Computed values

| formula | case | functional | remark | 5th peak energy in O K-XANES (of 5 peaks) [eV] |
|---|---|---|---|---|
| amorphous oxide of In and Ga in the atomic ratio 3:1 | O atom (neighbours In at 2.12 Å (which has 5 O), In at 2.13 Å (5 O), In at 2.21 Å (5 O), In at 2.44 Å (6 O); 1.59 Å from the defect) at an O vacancy (charge +2; the missing O was bonded to 3 In; nearest metals In at 2.3 Å, In at 2.4 Å, In at 2.5 Å, In at 2.8 Å and Ga at 3.7 Å), 1 eV broadening, energies calibrated against the measured ZnO peak | LAK with a full core hole on r²SCAN geometries | such values missed their lab check; a learned potential made the glass | 547.0 |
| a-In–Ga–Zn–O with cation ratio In:Ga:Zn = 2:2:1 | O atom (of a hydroxyl; neighbours Ga at 1.91 Å (which has 5 O), Zn at 2.08 Å (5 O); H at 0.971 Å; 0.97 Å from the defect) at interstitial H (charge +1; as a hydroxyl; nearest metals Ga at 2.4 Å, Zn at 2.5 Å, Ga at 2.5 Å, Ga at 2.8 Å and In at 2.9 Å), 1 eV broadening, energies calibrated against the measured ZnO peak | r²SCAN with a full core hole | such values missed their lab check; a learned potential made the glass; includes a lasting rearrangement of the glass | 547.2 |
| amorphous In-Ga-Zn oxide (In:Ga:Zn = 2:1:1) | O atom (neighbours In at 2.07 Å (which has 5 O), In at 2.12 Å (6 O), In at 2.15 Å (6 O)), defect-free, quenched sample 1, 1 eV broadening, energy scale calibrated to ZnO's measured peak | r²SCAN with half a core hole | such values missed their lab check; a learned potential made the glass | 545.6 |
| a-In–Ga–Zn–O with cation ratio In:Ga:Zn = 4:1:1 | O atom (neighbours Ga at 1.85 Å (which has 4 O), In at 2.16 Å (6 O), In at 2.16 Å (5 O); 2.09 Å from the defect) at an O vacancy (charge +2; the missing O was bonded to 2 In and 1 Ga; nearest metals In at 2.1 Å, In at 2.2 Å, Ga at 2.2 Å, In at 3.2 Å and In at 3.9 Å), 1 eV broadening, energies calibrated against the measured ZnO peak | LAK with a full core hole on r²SCAN geometries | such values missed their lab check; a learned potential made the glass | 545.4 |
| amorphous In-Ga-Zn oxide (In:Ga:Zn = 3:1:2) | O atom (neighbours Zn at 1.83 Å (which has 3 O), In at 2.09 Å (5 O), In at 2.11 Å (6 O); 2.98 Å from the defect) at an O vacancy (charge +2; the missing O was bonded to 2 In and 2 Zn; nearest metals Zn at 1.9 Å, In at 2.2 Å, In at 2.3 Å, Zn at 2.5 Å and In at 3.6 Å), 1 eV broadening, energy scale calibrated to ZnO's measured peak | LAK with a full core hole on r²SCAN geometries | such values missed their lab check; a learned potential made the glass | 546.2 |
| a-InGaZnO₄ cooled at a rate of 270 × 10¹² K/s | O atom (neighbours Zn at 1.92 Å (which has 4 O), Ga at 1.99 Å (5 O), In at 2.05 Å (4 O), Zn at 2.14 Å (5 O); 1.76 Å from the defect) at an O vacancy (charge +2; the missing O was bonded to 2 In and 2 Zn; nearest metals Zn at 1.6 Å, Zn at 1.9 Å, In at 2.5 Å, In at 2.6 Å and Ga at 3.0 Å), 1 eV broadening, energies calibrated against the measured ZnO peak | r²SCAN with half a core hole | such values missed their lab check; a learned potential made the glass; includes a lasting rearrangement of the glass | 546.9 |
| amorphous oxide of In and Zn in the atomic ratio 1:3 | O atom (neighbours Zn at 1.94 Å (which has 4 O), Zn at 1.96 Å (3 O), Zn at 2.16 Å (5 O), In at 2.27 Å (6 O); 2.52 Å from the defect) at an O vacancy (charge +2; the missing O was bonded to 1 In and 3 Zn; nearest metals Zn at 2.1 Å, In at 2.2 Å, Zn at 2.3 Å, Zn at 2.4 Å and In at 3.4 Å), 1 eV broadening, energies calibrated against the measured ZnO peak | r²SCAN with half a core hole | such values missed their lab check; a learned potential made the glass; includes a lasting rearrangement of the glass | 547.3 |
| a-In–Ga–Zn–O with cation ratio In:Ga:Zn = 1:2:1 | O atom (neighbours Ga at 1.77 Å (which has 4 O), Zn at 2.01 Å (5 O), In at 2.06 Å (6 O)), melt-quench model no. 4, without defects, 1 eV smearing, energy calibration from the experimental ZnO peak position | r²SCAN with a full core hole | such values missed their lab check; a learned potential made the glass | 545.4 |
| a-In–Ga–Zn–O with cation ratio In:Ga:Zn = 1:1:4 | O atom (neighbours Zn at 1.90 Å (which has 3 O), Ga at 1.93 Å (5 O), In at 2.16 Å (4 O); 2.15 Å from the defect) at an O vacancy (charge +2; the missing O was bonded to 1 In and 3 Zn; nearest metals In at 1.6 Å, Zn at 2.5 Å, Zn at 2.5 Å, Zn at 2.7 Å and Ga at 3.0 Å), 1 eV broadening, energies calibrated against the measured ZnO peak | r²SCAN with a full core hole | such values missed their lab check; a learned potential made the glass | 544.1 |
| amorphous oxide of In and Ga in the atomic ratio 1:1 | O atom (neighbours Ga at 1.83 Å (which has 4 O), In at 2.14 Å (4 O), In at 2.17 Å (6 O); 2.18 Å from the defect) at an O vacancy (charge +2; the missing O was bonded to 1 In and 2 Ga; nearest metals Ga at 2.3 Å, Ga at 2.3 Å, Ga at 2.6 Å, Ga at 2.8 Å and In at 3.1 Å), 1 eV broadening, energies calibrated against the measured ZnO peak | r²SCAN with half a core hole | such values missed their lab check; a learned potential made the glass | 543.4 |